Calculated properties

Ti at the Σ5 (210)[001] symmetric tilt grain boundary in fcc Cu, substituting for Cu 2.6 Å from the boundary plane, one solute atom per 0.86 nm² by r²SCAN (remark: this method missed its lab check) → energy of the segregated solute minus that of the solute on a substitutional site in bulk Cu -0.15 eV